Simulation summary

- MgHf₂Ni₂, (100)-oriented slab, about 7 Å thick (on the ordered crystal's own axes), with Sc for the outermost Hf: rev-vdW-DF2 work function φ 3.75 eV